Simulation summary

| Formula | System | Functional | Remark | Result |
|---|---|---|---|---|
| Rh_6 on hydroxylated α-Al$_{2}$O$_{3}$(0001) (15.3 bridging OH nm⁻²) | most stable horizontal arrangement | r2SCAN+rVV10 | the flat form isn't level | smallest Rh-Rh separation within the cluster 2.32 angstrom; shortest interatomic distance to O in the surface 2.14 angstrom; Q$_{Bader}$ of the cluster 0.02 e; total Hirshfeld spin moment of the cluster 0.0 μB; cluster–substrate binding energy excluding the relaxation of the detached cluster (positive = bound) 3.34 eV |
| a 5-atom Rh cluster on Ta(110) | lowest flat-lying form | r2SCAN+rVV10 | - | smallest Rh-Rh separation within the cluster 2.85 angstrom; shortest interatomic distance to Ta in the surface 2.45 angstrom; Q$_{Bader}$ of the cluster -4.23 e; total Hirshfeld spin moment of the cluster 0.0 μB; cluster–substrate binding energy excluding the relaxation of the detached cluster (positive = bound) 28.10 eV |